First-principles data

Ag2HgSiS4 (I-42m) by r2SCAN -> C$_{33}$ 79.61 GPa, C$_{44}$ 18.87 GPa, Poisson's ratio (Voigt–Reuss–Hill average) 0.380, polycrystalline longitudinal sound velocity 4.005 km s⁻¹, transverse wave speed c$_T$ in a polycrystalline solid 1.761 km s⁻¹, Debye temperature (elastic) 210.0 K
WMo$_2$Ga (P4$_2$/mmc, no. 131) by HSE06 -> C$_{33}$ 526.6 GPa, C$_{44}$ 113.7 GPa, ω$_{max}$(Γ) of the simulation cell 272.8 cm⁻¹, Poisson's ratio (Voigt–Reuss–Hill average) 0.275, polycrystalline longitudinal sound velocity 6.042 km s⁻¹, transverse wave speed c$_T$ in a polycrystalline solid 3.368 km s⁻¹